According to TASK, O vacancy near the amorphous SiO2/amorphous InGaZnO4 interface (1.3 Å deep in a-InGaZnO4, measured from interface 1) (remark: one site in one model; a metastable level in HSE06; the same calculation in HSE06 missed its lab check) has a +1/0 trap level above the valence band edge of amorphous InGaZnO4 of 1.47 eV.
According to r2SCAN+rVV10, the band of the bend of CH bonded to three C (mixed with the motion of the slab's own bonds; 8 modes per cell) at the reacting site before the step C-H* + SiMe3(NMe2) → C-SiMe3* + HNMe2 on diamond(111) with 1 ML of H (one on each surface C atom) (cell covering 0.9 square nanometres) has a lowest harmonic frequency in the band of 1247 cm^-1 and a maximum harmonic wavenumber among the band's modes of 1281 cm^-1.
At the r2SCAN on HSE06 geometries level, the Au_{i} defect in low quartz (O2Si) (charge +2, spin 1/2, about C2 symmetry, nucleus: O with 2 Si at 1.70 Å and 1 Au at 2.04 Å, 2.04 Å from the atom with the most spin, mean of 2 alike) (remark: in a test radical the isotropic part was over 25% off the all-electron value) shows an isotropic ¹⁷O hyperfine constant A_iso of -28.8 MHz and an anisotropic ¹⁷O hyperfine coupling constant b (A∥ = a + 2b) of -12.9 MHz.
At the B2GP-PLYP-D3(BJ)//ωB97X-D3(BJ) level, the polar dissociation of an isolated TaCl4(NC4H8) molecule to TaCl3(NC4H8)⁺ and Cl⁻ by electron impact (ligand: pyrrolidino) (remark: not checked against measurements) shows a reaction threshold energy from thermochemistry at 0 K of 6.61 eV.
At the scalar-relativistic r2SCAN level, the Si + Mo system (two neutral atoms in free space) (lowest-energy state found, ratio of the interatomic potential to the unscreened nuclear repulsion) (remark: not checked against measurements) shows a ratio of the interatomic potential to the unscreened nuclear Coulomb repulsion at 0.5 Å of 0.0667, a ratio of the interatomic potential to the unscreened nuclear Coulomb repulsion at 0.6 Å of 0.0452, a ratio of the interatomic potential to the unscreened nuclear Coulomb repulsion at 0.7 Å of 0.0324, a ratio of the interatomic potential to the unscreened nuclear Coulomb repulsion at 0.8 Å of 0.0238, a ratio of the interatomic potential to the unscreened nuclear Coulomb repulsion at 0.9 Å of 0.0174 and a ratio of the interatomic potential to the unscreened nuclear Coulomb repulsion at 1 Å of 0.0124.
At the transition-state theory on rev-vdW-DF2//r2SCAN+rVV10 level, H2 adsorbed on a full inhibitor layer of pyrrole (bound by pyrrole → C4H4N* + ½ H2; 4.0 per nm²) on clean Cu(111) surface (1.48 nm² slab cell, gas phase at 10 Pa) (remark: r2SCAN+rVV10 missed its lab check on layers' densities and losses) shows a log10 of the equilibrium fractional coverage by the intact molecule at 250 °C, ignoring reactions of -7.0.
According to ωB97M-V//ωB97X-D3(BJ), the gas-phase dissociation Et2S⁺ → CH3CHSCH2CH3⁺ + H (parent molecule: diethyl sulfide) (remark: not checked against measurements) has an energy of dissociation at 0 K of 1.87 eV.
According to r2SCAN + harmonic transition-state theory, a Si dangling bond (backed by one Ge, one O and one Si) near the interface of HfO2/SiO2 on Si0.75Ge0.25(001) strained to Si (0.6 Å into the Si0.75Ge0.25 from interface 1, the upper (001) face of Si0.75Ge0.25 against SiO2, total charge +1, reaction: Si-H + H in a bond of the channel → bare Si + H2) (remark: one path at one site in one model; only H's modes are counted; no tunnelling; the same calculation in HSE06 missed its lab check) has a kf,H/kf,D at 125 °C of 2.5, a kf,H/kf,D at 400 °C of 1.8, a factor by which the reverse reaction is faster with hydrogen than with deuterium at 125 °C of 2.3 and a factor by which the reverse reaction is faster with hydrogen than with deuterium at 400 °C of 2.1.